GaSeBr (P2_1/m, #11)
functional: rVV10
formation energy: -0.78 eV/atom

Bi2O2ClBr (P4mm, #99)
functional: HSE06 hybrid DFT
remark: doubtful: it relaxed to a cell whose proportions differ from the given one's by over 8%
formation energy: -1.21 eV/atom

ZnBeS2 (P-4m2, #115), ε_biax = +1.5% in the (001) plane
functional: rSCAN
calculated smallest direct gap: 3.599 eV

L10 platinum manganese
functional: r2SCAN meta-GGA
lattice constant a: 2.840 Å
lattice constant c: 3.661 Å
density: 14.06 g/cm³
mean distance to the nearest neighbour: 2.717 Å
observed: a = 2.83 Å (β', CuAu I type (L1_0), primitive tetragonal cell)

Ge4SeTe3 (P4/mmm, #123)
functional: DFT (PBEsol)
volume: 24.8 Å³/atom

CuAsS (P-3m1), -2.4% biaxial strain in the (10-10) plane
functional: DFT-LDA
remark: without LO-TO splitting
highest zone-center phonon: 380 cm-1

GaAg3Ba (I4mm, #107)
functional: PET-OMat-S (machine-learned potential)
remark: without LO-TO splitting
highest zone-center phonon: 155 cm-1

InYSiGeO7 (P1, #1)
functional: SCAN
remark: doubtful: it includes the strain energy of another functional's geometry
energy of mixing from YInGe2O7 and YInSi2O7 in the C2 structure: 5.978 meV/atom

MgSnO3 (Pnma), on the lattice of CdSnO3
functional: r2SCAN meta-GGA
lowest optical phonon at the zone centre (negative if imaginary): -118.8 cm⁻¹

AuMoZr2 (Fm-3m, #225), ε_biax = +2% in the (001) plane
functional: PET-OMat-S (machine-learned potential)
lowest optical phonon at the zone centre (negative if imaginary): 116.4 cm⁻¹

Nb2W3Ta (Cmm2, #35)
functional: r2SCAN+SOC
density of states within about 0.2 eV of the Fermi level: 0.733 states/eV per atom

stannite copper cadmium tin sulfide (I-42m, #121)
functional: DFT-LDA
volume: 20.2 Å³/atom

Al3Ir4Mo (P4/mmm, #123)
functional: HSE06 hybrid DFT
density of states within about 0.2 eV of the Fermi level: 0.455 states/eV per atom

Ti4C2SbAs (P-6m2, #187), at the lattice parameters of Sc4C2SbAs
functional: LAK
density of states within about 0.2 eV of the Fermi level: 0.548 states/eV per atom

PtIr5 (Cmmm, #65)
functional: vdW-DF2
remark: without LO-TO splitting
highest zone-center phonon: 165 cm-1

GaAlInB2N5 (Cm)
functional: r2SCAN meta-GGA
remark: without LO-TO splitting
highest zone-center phonon: 997 cm-1

AlAuTe2 (I-42d, #122)
functional: HSE06 hybrid DFT
calculated smallest direct gap: 1.151 eV

Al2Ga4P5Sb (P3m1, #156)
functional: GFN1-xTB (tight binding)
remark: without LO-TO splitting
highest zone-center phonon: 447 cm-1

Nd6IrO12 (R-3)
functional: DFT (PBEsol)
remark: doubtful
magnetic moment: 0.79 μB/atom

ScCaAgF6 (P3, #143)
functional: r2SCAN meta-GGA
remark: doubtful
hole mass (harmonic mean over directions): 7.985 m_e

NiMoTi2 (P4/mmm, #123)
functional: RPA@r2SCAN
formation energy: -0.22 eV/atom

Cu2MgGeTe4 (I-42m, #121), ε_biax = +1.5% in the (001) plane
functional: B1WC
calculated smallest direct gap: 0.855 eV

ZnAg2Pd2 (I4/mmm, #139)
functional: DFT (PBEsol)
lowest optical phonon at the zone centre (negative if imaginary): 90.72 cm⁻¹

LaSc2Ga2 (I4/mmm)
functional: r2SCAN meta-GGA
remark: without LO-TO splitting
highest zone-center phonon: 231 cm-1